formula, symmetry, method, remark, maximum zone-center phonon frequency (no LO-TO splitting) [1/cm]
H2IBrO2, P1, r2SCAN+D4, without LO-TO splitting, 3617
LuHfTaO6, Pc, r²SCAN, without LO-TO splitting, 843
Rb2Ba2Te3, I213, r2SCAN+rVV10, without LO-TO splitting, 104
Li4BN2(N3), P4/mmm, r2SCAN+rVV10, without LO-TO splitting, 2209
Sr4Fe3ZrO12, R-3, PBEsol+U, without LO-TO splitting, 779